Within r2SCAN ΔSCF on r2SCAN+rVV10 geometries, a surface F atom (bonded to Zr of the adsorbate; 0.5 Å above the adsorbate-free surface's top heavy atom) beside reacted ZrCp(NMe2)3 (split into C9H17FN2Zr (with F from the slab, on F) and C2H6N (on Si)) on Si(100)-(2×1), with one F on each dimer atom (coverage 0.85 per nm²) (remark: its lab check passed, but had no case like this; other products may be lower) is found to have a core-level F 1s binding energy (from the vacuum level of the adsorbate-free surface, calibrated to one measured line) of 689.61 eV.

An F atom (bonded to Si of the surface; F-surface Si 1.57 Å) of the adsorbed product of the step WF5* → WF4* + F* (earlier: WF6 dissociates at its bond to F) on β-Si3N4 (0001) surface without adsorbates (coverage 0.67 per nm²) was studied in HSE06 ΔSCF on r2SCAN+rVV10 geometries (remark: its lab check passed, but had no case like this; the surface is metastable, as it has a lower form; the product may have lower forms), where its core-level F 1s binding energy (from the vacuum level of the adsorbate-free surface, calibrated to one measured line) equals 690.73 eV.

An F atom (in F6Mo; bonded to Mo; accepting an H bond from O; one of 5 alike) of reacted MoF6 (split into F5Mo (on Ge) and F (on Si)) on dimer-reconstructed Si0.5Ge0.5(100) bearing OH on Si and H on Ge in all dimers, in an alternating left-right pattern along the row (coverage 0.82 per nm²) was studied in HSE06 ΔSCF on r2SCAN+rVV10 geometries (remark: its lab check passed, but had no case like this; one random arrangement of the alloy; other products may be lower; less sure, as electrons probably drifted into a level that the hole pulls down), where its core-level F 1s binding energy (from the vacuum level of the adsorbate-free surface, calibrated to one measured line) equals 689.06 eV.

Within HSE06 ΔSCF on r2SCAN+rVV10 geometries, an F atom (bonded to C; F-C 1.32 Å; one of 2 alike) of intact adsorbed hexafluoroacetylacetone (enol) on hydroxylated m-HfO2(001) at a bridging OH coverage of 7.6 nm⁻² (coverage 0.95 per nm²) (remark: its lab check passed, but had no case like this; at best metastable, as a reacted form is lower) is found to have a core-level F 1s binding energy (from the vacuum level of the adsorbate-free surface, calibrated to one measured line) of 693.68 eV.

Within r2SCAN ΔSCF on r2SCAN+rVV10 geometries, an F atom (in C5HCuF6O2; bonded to C; one of 6 alike) of the adsorbed product of the step O-H* + Cu(hfac)2 → O-Cu(hfac)* + Hhfac on (101) surface of α-cristobalite SiO2 with a single-silanol density of 4.9 nm⁻² (coverage 0.61 per nm²) (remark: its lab check passed, but had no case like this; the product may have lower forms) is found to have a core-level F 1s binding energy (from the vacuum level of the adsorbate-free surface, calibrated to one measured line) of 694.22 eV.

An F atom (in F2N; bonded to N; one of 2 alike) of reacted NF3 (split into F2N (on Pd) and F (on Pd)) on bare Pd(111) (coverage 0.95 per nm²) was studied in PBEsol ΔSCF on r2SCAN+rVV10 geometries (remark: its lab check passed, but had no case like this; other products may be lower), where its core-level F 1s binding energy (from the Fermi level, calibrated to one measured line) equals 684.85 eV.

An F atom (in C2F3O2; bonded to C; one of 3 alike) of reacted CF3COOH (split into C2F3O2 (on Cu) and H (on O)) on clean Cu2O(111) surface (coverage 0.81 per nm²) was studied in r2SCAN ΔSCF on r2SCAN+rVV10 geometries (remark: its lab check passed, but had no case like this; another termination may be more stable; the surface is metastable, as it has a lower form; includes a rearrangement of the slab; other products may be lower; less sure, as electrons probably drifted into a level that the hole pulls down), where its core-level F 1s binding energy (from the vacuum level of the adsorbate-free surface, calibrated to one measured line) equals 692.84 eV.

An F atom (in CF; bonded to C) of reacted CF2 (split into CF (on Al and O) and F (on Al)) on amorphous Al2O3 with 7.2 F atoms/nm² (coverage 0.90 per nm²) was studied in PBEsol ΔSCF on r2SCAN+rVV10 geometries (remark: its lab check passed, but had no case like this; one small patch, and a learned potential made the glass; the surface is metastable, as it has a lower form; other products may be lower), where its core-level F 1s binding energy (from the vacuum level of the adsorbate-free surface, calibrated to one measured line) equals 693.82 eV.

Within r2SCAN ΔSCF on r2SCAN+rVV10 geometries, an F atom (in C5HF6O2; bonded to C; 3.2 Å above the adsorbate-free surface's top heavy atom; one of 3 alike) of reacted hexafluoroacetylacetone (enol) (split into C5HF6O2 (on Y) and H (on O)) on fluorinated bixbyite Y2O3(111) surface (3.1 bridging F/nm²) (coverage 0.52 per nm²) (remark: its lab check passed, but had no case like this; other products may be lower) is found to have a core-level F 1s binding energy (from the vacuum level of the adsorbate-free surface, calibrated to one measured line) of 693.34 eV.

Within PBEsol ΔSCF on HSE06 geometries, an added F atom (bonded to 1 In at 2.21 Å and 2 Hf at 2.28 to 2.35 Å; 2.3 Å into the amorphous HfO2 from the interface) at an O vacancy with added F (charge +1; 2.3 Å into the amorphous HfO2 from the interface) in a stack of amorphous HfO2 on amorphous In2O3 (remark: atoms' shifts narrowly missed their lab check; one small model of the interface) is found to have a core-level F 1s binding energy (from the valence band maximum of amorphous In2O3, calibrated to one measured line) of 683.60 eV.

An F atom (in ClF2; bonded to Cl; F-Cl 1.64 Å) of reacted ClF3 (split into ClF2 (on O) and F (on Ti)) on clean anatase TiO2(101) surface (coverage 0.86 per nm²) was studied in PBEsol ΔSCF on r2SCAN+rVV10 geometries (remark: its lab check passed, but had no case like this; other products may be lower; less sure, as electrons probably drifted into a level that the hole pulls down), where its core-level F 1s binding energy (from the vacuum level of the adsorbate-free surface, calibrated to one measured line) equals 691.88 eV.

An F atom (in F3S, which has no bond to the surface; bonded to S; F-S 1.58 Å) of reacted SF6 (split into F3S (with no bond to the surface), F (on In), F (on As) and F (on Ga)) on clean In0.5Ga0.5As(110) surface (coverage 0.69 per nm²) was studied in PBEsol ΔSCF on r2SCAN+rVV10 geometries (remark: its lab check passed, but had no case like this; the alloy is an ordered stand-in; other products may be lower; less sure, as electrons probably drifted into a level that the hole pulls down), where its core-level F 1s binding energy (from the vacuum level of the adsorbate-free surface, calibrated to one measured line) equals 692.58 eV.

Within HSE06 ΔSCF, an added F atom (bonded to 1 Si at 1.68 Å; 1.1 Å into the amorphous SiO2 from the Si0.75Ge0.25/SiO2 interface at the channel's upper face) at an O vacancy with added F (charge -1; 0.6 Å into the amorphous SiO2 from the Si0.75Ge0.25/SiO2 interface at the channel's upper face) in a stack of HfO2/SiO2/Si0.75Ge0.25(001) (channel strained to Si) (remark: atoms' shifts narrowly missed their lab check; one small model of the interface; the alloy is an ordered stand-in) is found to have a core-level F 1s binding energy (from the valence band maximum of Si0.75Ge0.25, calibrated to one measured line) of 683.68 eV.

An added F atom (bonded to 1 Si at 1.62 Å; 0.3 Å into the amorphous SiO2 from the interface) at a Si dangling bond (backed by three Si, a centre of the Pb family) with added F (charge 0; 0.3 Å into the Si0.75Ge0.25 from the interface) in a stack of film of SiO2 on (110) Si0.75Ge0.25 fully strained to Si was studied in HSE06 ΔSCF (remark: atoms' shifts narrowly missed their lab check; one small model of the interface), where its core-level F 1s binding energy (from the valence band maximum of Si0.75Ge0.25, calibrated to one measured line) equals 685.10 eV.

Within PBEsol ΔSCF on r2SCAN+rVV10 geometries, an F atom (in FN; bonded to N) of reacted NF3 (split into FN (on Cu) and 2 × F (on Cu)) on Cu(100) (clean surface) (coverage 0.99 per nm²) (remark: its lab check passed, but had no case like this; other products may be lower) is found to have a core-level F 1s binding energy (from the Fermi level, calibrated to one measured line) of 683.73 eV.

Within r2SCAN ΔSCF, an added F atom (bonded to 5 Ti at 2.18 to 2.41 Å; in the electrode's outer plane) at F on N's site (in the electrode's outer plane) in a stack of monoclinic ZrO2(010) between TiN(001) electrodes with 5.5 more O per nm² (remark: atoms' shifts narrowly missed their lab check; one small model of the interface; the oxide's binding energies are probably too high) is found to have a core-level F 1s binding energy (from the Fermi level, calibrated to one measured line) of 685.76 eV.

An F atom (bonded to Mg of the surface; one of 2 alike) of reacted NF3 (split into FN (on Mg and O) and 2 × F (on Mg)) on clean MgO(100) surface (coverage 0.71 per nm²) was studied in r2SCAN ΔSCF on r2SCAN+rVV10 geometries (remark: its lab check passed, but had no case like this; other products may be lower; less sure, as electrons probably drifted into a level that the hole pulls down), where its core-level F 1s binding energy (from the vacuum level of the adsorbate-free surface, calibrated to one measured line) equals 686.86 eV.

Within r2SCAN ΔSCF on r2SCAN+rVV10 geometries, an F atom (bonded to Pt of the surface; F-surface Pt 1.95 Å) of reacted ClF3 (split into ClF (on Pt) and 2 × F (on Pt)) on Pt(111) (clean surface) (coverage 0.94 per nm²) (remark: its lab check passed, but had no case like this; other products may be lower) is found to have a core-level F 1s binding energy (from the Fermi level, calibrated to one measured line) of 681.36 eV.

An F atom (in F5W; bonded to W; F-W 1.84 Å; one of 2 alike) of the adsorbed product of the step O-H* + WF6 → O-WF5* + HF on bixbyite-phase In2O3(111) after hydroxylation, with 3.4 OH/nm² in bridging positions (coverage 0.56 per nm²) was studied in PBEsol ΔSCF on r2SCAN+rVV10 geometries (remark: its lab check passed, but had no case like this; the product may have lower forms; less sure, as electrons probably drifted into a level that the hole pulls down), where its core-level F 1s binding energy (from the vacuum level of the adsorbate-free surface, calibrated to one measured line) equals 690.61 eV.

Within HSE06 ΔSCF on r2SCAN+rVV10 geometries, an F atom (in F5W; bonded to W; F-W 1.89 Å) of the adsorbed product of the step S-H* + WF6 → S-WF5* + HF on Ge(100)-(2×1) with every dimer capped by one SH and one H, the SH groups aligned on one side of the row (coverage 0.78 per nm²) (remark: its lab check passed, but had no case like this; the product may have lower forms; less sure, as electrons probably drifted into a level that the hole pulls down) is found to have a core-level F 1s binding energy (from the vacuum level of the adsorbate-free surface, calibrated to one measured line) of 689.42 eV.

An F atom (bonded to B, and to Al of the surface; one of 2 alike) of intact adsorbed BF3 on bare AlN(10-10) (coverage 1.08 per nm²) was studied in r2SCAN ΔSCF on r2SCAN+rVV10 geometries (remark: its lab check passed, but had no case like this; at best metastable, as a reacted form is lower; a bond of the surface opens), where its core-level F 1s binding energy (from the vacuum level of the adsorbate-free surface, calibrated to one measured line) equals 692.01 eV.

An F atom (bonded to Ga of the surface) of reacted ClF3 (split into Cl (on As), F (on As) and 2 × F (on Ga)) on clean GaAs(110) surface (coverage 0.74 per nm²) was studied in PBEsol ΔSCF on r2SCAN+rVV10 geometries (remark: its lab check passed, but had no case like this; other products may be lower), where its core-level F 1s binding energy (from the vacuum level of the adsorbate-free surface, calibrated to one measured line) equals 688.78 eV.

Within HSE06 ΔSCF on r2SCAN+rVV10 geometries, a surface F atom (bonded to 3 Zn; 3.0 Å below the adsorbate-free surface's top heavy atom) beside reacted HF (split into F (on Zn) and H (on O)) on fluorinated ZnO(10-10) (wurtzite) with F at 11.9 per nm² (coverage 0.75 per nm²) (remark: its lab check passed, but had no case like this; the surface is metastable, as it has a lower form; other products may be lower) is found to have a core-level F 1s binding energy (from the vacuum level of the adsorbate-free surface, calibrated to one measured line) of 691.51 eV.

Within r2SCAN ΔSCF on r2SCAN+rVV10 geometries, an F atom (bonded to Cl; accepting an H bond from O) of intact adsorbed ClF3 on hydroxylated m-ZrO2(-111) at a bridging OH coverage of 4.5 nm⁻² (coverage 0.75 per nm²) (remark: its lab check passed, but had no case like this; at best metastable, as a reacted form is lower; less sure, as electrons probably drifted into a level that the hole pulls down) is found to have a core-level F 1s binding energy (from the vacuum level of the adsorbate-free surface, calibrated to one measured line) of 689.89 eV.

Within r2SCAN ΔSCF on r2SCAN+rVV10 geometries, an F atom (bonded to Mo; 3.7 Å above the adsorbate-free surface's top heavy atom; one of 2 alike) of intact adsorbed MoF6 on clean CoSi2(111) surface with Si–Co–Si trilayer termination (coverage 0.91 per nm²) (remark: its lab check passed, but had no case like this; partly dissociated, with a bond stretched by over 18%; at best metastable, as a reacted form is lower) is found to have a core-level F 1s binding energy (from the Fermi level, calibrated to one measured line) of 683.36 eV.

Within r2SCAN ΔSCF on HSE06 geometries, an added F atom (bonded to 1 Si at 1.62 Å; 0.3 Å into the amorphous InGaZnO4 from the interface) at an O vacancy with added H and F (charge +2; 0.9 Å into the amorphous InGaZnO4 from the interface) in a stack of amorphous SiO2 on amorphous InGaZnO4 (model 2) (remark: atoms' shifts narrowly missed their lab check; one small model of the interface) is found to have a core-level F 1s binding energy (from the valence band maximum of amorphous InGaZnO4, calibrated to one measured line) of 686.33 eV.

An F atom (bonded to Si, and to Ta of the surface; one of 3 alike) of intact adsorbed SiF4 on structurally distorted (100)-oriented cubic TaN with a bare surface (coverage 0.65 per nm²) was studied in r2SCAN ΔSCF on r2SCAN+rVV10 geometries (remark: its lab check passed, but had no case like this; the thin slab distorts; the surface is metastable, as it has a lower form; partly dissociated, with a bond stretched by over 18%; the slab is probably too thin, so it may be 0.4 eV off), where its core-level F 1s binding energy (from the Fermi level, calibrated to one measured line) equals 685.88 eV.